Simulation summary

Crystal & Case & Functional & Smallest-magnitude principal value of the ¹⁴N hyperfine tensor [MHz] & ¹⁴N A-tensor eigenvalue of intermediate magnitude [MHz] & A(¹⁴N) principal value (largest in magnitude) [MHz] & Core contribution to A$_{iso}$(¹⁴N) [MHz] \\
\hline
β-Si$_3$N$_4$ & Au in an interstitial position (Au$_{\mathrm{i}}$), charge 0, spin 1/2, about C3h symmetry, nucleus: N with 3 Si at 1.73 to 1.74 Å, 5.42 Å from the atom with the most spin, mean of 6 alike & HSE06 & 0.73 & 0.75 & 1.12 & -0.07 \\
AlN & As on the N site (AsN), charge +2, spin 1, about Cs symmetry, nucleus: N with 4 Al at 1.85 to 1.91 Å, 3.13 Å from the atom with the most spin, mean of 2 alike & HSE06 & 1.43 & 1.45 & 9.64 & -2.64 \\